| Compound | Space group | System | Method | Remark | Result | measured |
|---|---|---|---|---|---|---|
| wurtzite aluminum nitride | P6₃mc, hexagonal | substitutional sodium impurity at the aluminum site (Na_Al), charge -1, spin 1/2, about Cs symmetry, nucleus: Al with 4 N at 1.87 to 1.88 Å, 1.88 Å from the atom with the most spin, mean of 2 alike | hybrid DFT (HSE06) | the isotropic part lacks core polarization | principal ²⁷Al hyperfine value (smallest in size) -26.7 MHz; principal ²⁷Al hyperfine value (middle in size) -29.2 MHz; principal ²⁷Al hyperfine value (largest in size) -30.2 MHz | - |
| amorphous Ga-Zn oxide (Ga:Zn = 5:1) | - | O atom (bonded to 2 Ga and 1 Zn; 2.87 Å from the defect) at interstitial H (charge -1; as a hydroxyl; nearest metals Zn at 2.5 Å, Ga at 2.5 Å, Zn at 2.6 Å, Ga at 2.8 Å and Ga at 3.0 Å) | DFT (r2SCAN) | not checked against measurements; a learned potential made the glass; metals trap two of the electrons; without the cell's charged background, about 0.2 eV higher per unit of positive charge; with the core hole its sign may differ | initial-state O 1s binding-energy shift (relative to its element's mean in the defect-free film) -0.67 eV; initial-state O 1s binding-energy shift (relative to the same atom without the defect) -0.20 eV | - |
| amorphous Ga2O3 | - | O atom (bonded to 3 Ga; 3.58 Å from the defect) at interstitial H (charge -1; as H on metal; nearest metals Ga at 1.6 Å, Ga at 2.0 Å, Ga at 3.1 Å, Ga at 3.6 Å and Ga at 3.6 Å) | DFT (r2SCAN) | such values missed their lab check; a learned potential made the glass; usually not the lowest form at this charge | quadrupole coupling C_Q of ¹⁷O 4.97 MHz; field-gradient asymmetry η 0.71 | - |
| sphalerite (zinc sulfide) | - | substitutional iron impurity at the zinc site (Fe_Zn) | r²SCAN with HSE06 band edges | less sure for a partly filled d or f shell; the host's gap may be too narrow; this method missed its lab check | transition level above valence band (+1/0) 1.08 eV; transition level below conduction band (+1/0) 2.30 eV; transition level above valence band (0/-1) 2.87 eV; transition level below conduction band (0/-1) 0.50 eV | ZnS (phase not stated): defect level above the valence band 1.75 eV (for Fe, single donor (0/+)), defect level above the valence band 2.01 eV (for Fe, donor (0/+), substitutional on cation site) |
| the aqueous equilibrium [Ge(C3H2O4)(OH)4]²⁻ + C3H4O4 ⇌ [Ge(C3H2O4)2(OH)2]²⁻ + 2 H2O | - | ligand, in any protonation state: malonate | PBE0-D3(BJ)/SMD//B3LYP-D4 with 12 explicit outer waters | not checked against measurements, and ωB97M-V/SMD's mean absolute error on binding constants is 2.5 log units; a species often fell apart among outer waters | log10 of the equilibrium constant at 25 °C 8.5 | - |
| wurtzite GaN | P63mc | interstitial B, charge +3 | PBEsol (partly with r²SCAN force constants) + T-matrix | not checked against measurements; the defect's scattering is probably a little low; a charged defect's resonance can depend on the cell's size; from a small supercell, whose images affect the defect strongly; rough, as an atom is too loosely held to be harmonic; the force constants are rough | lowest resonant phonon-scattering frequency (sharp or broad, from the scattering phase shifts) 1.3 THz | - |
| homogeneous gas-phase protolytic reaction between SiCl(CH₃)₃ and CH₃SH producing Si(CH₃)₃(SCH₃) and HCl | - | - | PW6B95-D3(BJ)//ωB97X-D3(BJ) | the same calculation in ωB97M-V missed its lab check on activation energies | activation enthalpy at 298 K (from separated reactants, singlet path) 131.0 kJ/mol | - |
| a-InGaO (In:Ga = 1:1) | - | O atom (bonded to 3 Ga; 3.08 Å from the defect) at an O vacancy holding one H (charge -1; as H on metal; the missing O was bonded to 3 In and 1 Ga; nearest metals Ga at 1.5 Å, In at 2.4 Å, In at 2.4 Å, In at 2.5 Å and Ga at 3.6 Å) | HSE06 on r²SCAN geometries | such values missed their lab check; a learned potential made the glass; it may ionize in a larger cell; metals trap two of the electrons, and in HSE06 such forms are almost never as stable as charge +1 | quadrupole coupling C_Q of ¹⁷O 7.16 MHz | - |
| cubic Y2O3 | Ia-3 | Ge on Y's site next to a vacancy of O, charge 0, spin 1/2, on the Y site with 6 O at a mean 2.28 Å, about C1 symmetry, nucleus: Y with 5 O at 2.21 to 2.30 Å, 3.79 Å from the atom with the most spin | r²SCAN on HSE06 geometries | this charge is never the stable one | net spin on the atom (in its Voronoi cell) 0.153 electrons | - |
| a-InGaO (In:Ga = 1:5) | - | Ga atom (bonded to 4 O; 3.87 Å from the defect) at an O vacancy holding two H (charge 0; as two H on metals; the missing O was bonded to 3 Ga; nearest metals Ga at 1.9 Å, Ga at 2.0 Å, Ga at 2.1 Å, Ga at 3.7 Å and Ga at 3.9 Å) | LAK on r²SCAN geometries | such values missed their lab check; a learned potential made the glass | quadrupole coupling C_Q of ⁷¹Ga 23.9 MHz | - |
| α-cristobalite SiO₂(101) slab with 4.9 single Si–OH groups per square nanometer of surface | - | reaction Y-O-H* + InMe3 → Y-O-InMe2* + CH4 (next cycle's ligand exchange; following O-H* + YCp3 → O-Y(C5H5)2* + CpH and then O-Y(C5H5)2* + H2O → O-Y(C5H5)(OH)* + CpH and then O-Y(C5H5)(OH)* + H2O → O-Y(OH)2* + CpH; the grafted Y is bonded to three O and one OH of the surface), 1.63 nm² cell | HSE06-D3(BJ)//r²SCAN+rVV10 | a surface group had already gained or lost an atom, unlike in the equation; the reference surface relaxed to a lower form; the starting fragment isn't quite the equation's | lowest unoccupied level of the slab (after the step, with any gaseous product gone, relative to vacuum) -1.61 eV | - |
| reaction Rh(EtCp)(cod)* + O* → Rh(EtCp)* + cyclo[CH(O)CH2CH2CHCHCH2CH2CH]* on Rh(100) | - | cod: 1,5-cyclooctadiene | optB88-vdW//rev-vdW-DF2 | this method puts whole depositions too far uphill; an adsorbed state has a lower form, perhaps behind a barrier | reaction energy (each species adsorbed separately) -1.51 eV | - |
| Al(CH₃O)Cl* → Al(CH₃O)* + Cl* step on Al-terminated D0₂₃-ZrAl₃(110) | - | - | optB88-vdW//rev-vdW-DF2 | the same calculation in rev-vdW-DF2 missed its lab check | activation barrier from the adsorbed reactant 0.67 eV | - |
| Ti(C₆H₆) adsorbed on Ti₅Si₃(0001) exposing both Si and Ti atoms | - | - | optB88-vdW//rev-vdW-DF2 | the same calculation in rev-vdW-DF2 missed its lab check; the program warned about an electronic state | formation energy (against Ti(s), CH4(g) and H2(g)) 4.09 eV | - |
| Al on Si's site near the interface of SiO2 on the polar faces of 4H-SiC | - | 1.3 Å into the amorphous SiO2 from interface 2, the C face, (000-1), of 4H-SiC against SiO2, at a site bonded to 1 C + 3 O, Fermi level at the VBM of 4H-SiC, against fcc Al and Si | hybrid DFT (HSE06) | one site in one model; a hybrid's energy for a metal is a doubtful reference; not checked against measurements | formation energy (charge +1) 2.09 eV; formation energy (charge 0) 2.21 eV; formation energy (charge -1) 2.56 eV | - |
| interstitial O near the interface of amorphous ZrO2 on amorphous Al2O3 | - | 0.2 Å into the amorphous Al2O3 from interface 2, bonded to 1 Al + 1 O + 2 Zr at charge 0, bonded to 2 Al + 1 Zr at charge -2, Fermi level at the VBM of amorphous ZrO2, against O2 molecules | hybrid DFT (HSE06) | one site in one model; the defect moves or rebonds away from this site; not converged with the cell's size; its depth differs with its charge; not checked against measurements | formation energy (charge -2) 4.76 eV | - |
| a-Si₃N₄ with 4.3 NH₂/nm² and 4.3 NH/nm² | - | etch step (*N)2(*NH)SiF + HF(g) + HF(g) → (*N)2SiF2 + *NH2 + HF(g) (HF breaking the Si-N back bond (to *NH), with a second HF as the proton's relay), at the Si that starts bonded to F at 1.61, N at 1.70, N at 1.78 and N at 1.82 Å, whose 1.70 Å bond breaks, 1.16 nm² cell | rev-vdW-DF2//r²SCAN+rVV10 | r2SCAN+rVV10 missed its lab check on barriers; a higher saddle may lie on the way; a proton is already shared or passed in the adsorbed state; its edge-sharing tetrahedra may be unusually reactive; one patch of a glass that a learned potential made; one site of one small amorphous model; the path runs on past a lower adduct; the saddle covers only a later part of the step; the surface is metastable, as it has a lower form | activation barrier (from the adsorbed state) 2.40 eV; overall barrier (largest rise from any state to a later one, desorption included) 2.93 eV | - |
| atomic sulfur occupying a subsurface interstice of silicon/titanium-terminated TiSi(210) | - | axes b < c < a, 1.0 S atoms/nm², most stable site 2.15 to 4.3 Å deep | rev-vdW-DF2 | metastable, as a structure with a displaced host atom lies over 1 eV lower | vibrational frequency of S in the fixed host (lowest of three modes) 293 cm⁻¹; vibrational frequency of S in the fixed host (middle of three modes) 345 cm⁻¹; vibrational frequency of S in the fixed host (highest of three modes) 418 cm⁻¹ | - |
| SiO2 on Si3N4 | - | Si atom (bonded to 3 O at 1.65 to 1.68 Å and 1 Si at 2.38 Å; 1.3 Å from the defect's centre; 1.5 Å into the amorphous SiO2 from the interface) at an O vacancy (charge -1; spin moment 1 μB; 0.4 Å into the amorphous SiO2 from the interface) in a stack | PBEsol ΔSCF on HSE06 geometries | atoms' shifts narrowly missed their lab check; one small model of the interface; the carrier is trapped on other atoms nearby; the frozen core made Si's shifts 12% too large in test molecules | initial-state part of the Si 2p shift (relative to the same atom without the defect) -0.84 eV; final-state (screening) part of the Si 2p shift (relative to the same atom without the defect) -0.62 eV | - |
| reaction Co(EtCp)* → Co* + (EtCp)* on Co/Si-terminated CoSi2(110) | - | - | harmonic transition-state theory on rev-vdW-DF2 | this method missed its lab check on barriers | log10 of the forward rate constant in s⁻¹ (200 °C) 9.8; log10 of the forward rate constant in s⁻¹ (300 °C) 10.4; log10 of the forward rate constant in s⁻¹ (400 °C) 10.8; log10 of the backward rate constant in s⁻¹ (300 °C, per site at unit coverages) 7.2 | - |
| HfZrO₄ (HZO) | Pc, monoclinic | nitrogen-carbon pair (N_O–C_O), polar orthorhombic phase, Hf and Zr in alternate (001) planes, charge +3, at a 4-fold site of O and a 3-fold site of O, C1 symmetry, local vibrational mode: the highest of 3, shared by the defect's C and N | DFT (r2SCAN) | its lab check passed, but had no case like this; the structure may be metastable in r2SCAN | isotope shift of the harmonic wavenumber (¹⁵N in place of ¹⁴N at the defect's N) -21.3 cm-1; isotope shift of the harmonic wavenumber (¹³C in place of ¹²C at the defect's C) -30.0 cm-1 | - |
| a-InGaO (In:Ga = 1:2) | - | O atom (bonded to 1 In and 2 Ga; to 1 In and 3 Ga without the defect; 3.16 Å from the defect) at an O vacancy holding two H (charge +2; as one H on metal and a hydroxyl; the missing O was bonded to 2 Ga; nearest metals Ga at 1.8 Å, Ga at 2.0 Å, Ga at 2.7 Å, In at 3.3 Å and In at 3.5 Å) | DFT (r2SCAN) | such values missed their lab check; a learned potential made the glass | quadrupole coupling C_Q of ¹⁷O 3.64 MHz; field-gradient asymmetry η 0.86 | - |
| Si–Si bond breaking by F⁻ attack on SiH(SiH₃)₂-SiH₃ in water (cluster model for Si) | - | 2 further explicit waters, etchant at 1 mol/L, associative path | ωB97M-V/C-PCM//B3LYP-D4 | this method missed its lab check; the change with temperature is unreliable | log10 of the Eyring rate per bond in s⁻¹ (80 °C, 1 mol/L of etchant) -1.9 | - |
| gas-phase dissociative ionization of NbF₅(thf) forming THF⁺ and neutral NbF₅ plus 2 e⁻ | - | thf: tetrahydrofuran | ωB97M-V//ωB97X-D3(BJ) | not checked against measurements | thermochemical threshold energy at 0 K 10.41 eV | - |